{"compound": "tetragonal Rh5MgSc4", "space_group": "P4/mmm", "method": "r2SCAN meta-GGA", "volume-normalized absorption cross section of a small nanosphere in water (400–700 nm) [μm²/μm³]": 23, "volume-normalized absorption cross section of a small nanosphere in water (700–1350 nm) [μm²/μm³]": 4.9}
{"compound": "triclinic MoP4O12", "space_group": "P-1", "method": "r2SCAN+U", "∂E_g/∂p [meV/GPa]": 2.1, "theoretical V(dE_g/dV) [eV]": -0.06, "theoretical hydrostatic deformation potential of the lowest direct gap (dE/d ln V) [eV]": -0.03, "logarithmic derivative of the magnetic moment with respect to volume": 0.00, "modulus of hydrostatic compression [GPa]": 30.3}
{"compound": "rhombohedral Rb6AsF12", "space_group": "R-3", "method": "r2SCAN meta-GGA", "4s-projected local density of states at the Fermi level per eV per arsenic atom": 0.00, "4p-projected local density of states at the Fermi level per eV per arsenic atom": 0.001, "2p-projected local density of states at the Fermi level per eV per fluorine atom": 0.93}
{"compound": "trigonal InCu2DyO4", "space_group": "P-3m1", "method": "r2SCAN meta-GGA", "hole effective mass in the ab plane [m₀]": 2.3, "hole mass parallel to the c-axis [m₀]": 16}
{"compound": "tetragonal ordered Ta0.875Nb0.125", "space_group": "I4/mmm", "method": "r2SCAN meta-GGA", "nearest-neighbour Ta–Ta distance [Å]": 2.85, "distance between the nearest tantalum and niobium atoms [Å]": 2.86}
{"compound": "trigonal Ga2FeF9", "space_group": "P-3m1", "method": "r2SCAN+U", "theoretical energy gap [eV]": 4.03}
{"compound": "triclinic CeAgNa2Br8", "space_group": "P-1", "method": "r2SCAN+rVV10", "⟨q_Bader⟩(Na) [e]": 0.87, "⟨q_Bader⟩(Ag) [e]": 0.66, "⟨q_Bader⟩(Ce) [e]": 2.05, "⟨q_Bader⟩(Br) [e]": -0.56}
{"compound": "orthorhombic IrNi3Zr4", "space_group": "Pmm2", "method": "r2SCAN meta-GGA", "ε″ (interband, 0.5 eV)": 87, "ε″ (interband, 0.75 eV)": 58, "ε″ (interband, 1 eV)": 42, "ε″ (interband, 1.25 eV)": 32, "ε″ (interband, 1.5 eV)": 28, "ε″ (interband, 2 eV)": 22}
{"compound": "tetragonal Tb2Ge2O7", "space_group": "P41212", "method": "r2SCAN meta-GGA", "per-atom electron population of the occupied Tb(5d) states": 1.2, "Tb 5d-band center vs. VBM (occupied states) [eV]": -2.30, "per-atom electron population of the occupied Ge(4s) states": 0.5, "Ge 4s-band center vs. VBM (occupied states) [eV]": -6.53, "per-atom electron population of the occupied Ge(4p) states": 1.0, "Ge 4p-band center vs. VBM (occupied states) [eV]": -3.45}
{"compound": "ZnInRhO4", "space_group": "Imma", "method": "r2SCAN meta-GGA", "∂E_g/∂p [meV/GPa]": 11.2, "theoretical V(dE_g/dV) [eV]": -1.94, "theoretical hydrostatic deformation potential of the lowest direct gap (dE/d ln V) [eV]": -1.94, "modulus of hydrostatic compression [GPa]": 173}
{"compound": "monoclinic PdIr3Hf4", "space_group": "Pm", "method": "r2SCAN meta-GGA", "remark": "metallic, and in good metals electrons carry most of the heat", "B/G": 3.80, "longitudinal elastic wave velocity (v_l) [km s⁻¹]": 3.89, "transverse sound velocity [km s⁻¹]": 1.72, "average sound velocity [km s⁻¹]": 1.94, "Debye temp. [K]": 220, "minimum lattice thermal conductivity [W/m·K]": 0.59}
{"compound": "tetragonal AgSr2", "space_group": "I4/mcm", "method": "r2SCAN meta-GGA", "colour parameter L*": 82, "a* coordinate in CIELAB color space": 7, "b*": -1, "CIE 1976 a,b chroma": 7}